Simulation summary

hybrid DFT (HSE06) run on BaNa4P2 (R-3m) finished: calculated band gap = 1.60 eV
DFT (r2SCAN) run on NiAs-type CoSb (P63/mmc) finished: shear modulus = 75.5 GPa, Young's modulus = 185 GPa, Poisson ratio = 0.23, density = 8.96 g/cm³, hydrostatic bulk modulus = 113 GPa, universal anisotropy index = 0.21; vs measured: density 8.8 g/cm³ (hexagonal, 298 K)
DFT (r2SCAN) run on Au2PdMg3 (P4/mmm) finished: interband ε2 (0.5 eV) = 59, interband ε2 (0.75 eV) = 41, interband ε2 (1 eV) = 25, interband ε2 (1.25 eV) = 22, interband ε2 (1.5 eV) = 15, interband ε2 (2 eV) = 12
DFT (r2SCAN) run on RuNi15Fe4 (P4/mmm) finished: magnetisation = 1.35 T, spin polarisation at Fermi level = -54 %
DFT (r2SCAN) run on SrAl2P2 (P63/mmc) finished: distance to the next valence band = 1.38 eV
DFT (r2SCAN) run on ZnPtMg (Amm2) finished: reflectance (450 nm) = 55 %, reflectance (550 nm) = 61 %, reflectance (633 nm) = 67 %, reflectance (650 nm) = 68 %
r²SCAN+rVV10 run on Ge2SbS3 (P21/m) finished: shear modulus = 16.6 GPa, Young's modulus = 41.2 GPa, Poisson ratio = 0.24, density = 4.27 g/cm³, hydrostatic bulk modulus = 22.5 GPa, universal anisotropy index = 2.7
r²SCAN+rVV10 run on C10H10BrClN2OS (P-1) finished: nearest neighbours (H–N) = 1.03 Å, nearest neighbours (C–H) = 1.08 Å, nearest neighbours (C–O) = 1.23 Å, nearest neighbours (C–N) = 1.33 Å, nearest neighbours (C–C) = 1.38 Å, nearest neighbours (C–S) = 1.68 Å
hybrid DFT (HSE06) run on Mg2VBr6 (P-31m) finished: sizes of the largest moments within atomic spheres (V) = 2.59 μB
DFT (r2SCAN) run on RuNi3Si2 (Pmc21) finished: absorption of a small sphere in water (400 to 700 nm) = 14 μm²/μm³, absorption of a small sphere in water (700 to 1350 nm) = 4.8 μm²/μm³
DFT (r2SCAN) run on Ca2Mg3Cu2 (C2/m) finished: formation energy = -0.11 eV per atom
r²SCAN+rVV10 run on C9H10NO12Pr (P-1) finished: bulk over shear modulus = 2.09, longitudinal sound speed = 4.67 km/s, transverse sound speed = 2.52 km/s, mean sound speed = 2.82 km/s, Debye temperature = 398 K, minimum lattice thermal conductivity = 1.2 W/(m K)